DFT results

crystal  symmetry  functional  E$_{f}$ [eV/atom]
Ni7Fe10O24  P-1  r2SCAN  -1.46
NiO$_{5}$Sc$_{2}$  P-1, triclinic  r²SCAN+U  -2.65
LiNi$_{3}$O$_{4}$  I4$_{1}$, tetragonal  r²SCAN+U  -1.35
InN$_{3}$Zn$_{3}$  P2, monoclinic  r2SCAN  0.05
FePt$_{2}$Re  I4/mmm, tetragonal  r2SCAN  -0.07
Ga$_{2}$Mo$_{4}$Ti  P-1, triclinic  r2SCAN  -0.23
Al$_{3}$N$_{8}$P$_{3}$  P4$_{3}$32, cubic  HSE06  -0.76
Cu$_{4}$GaMn  P-3m1, trigonal  r2SCAN  0.04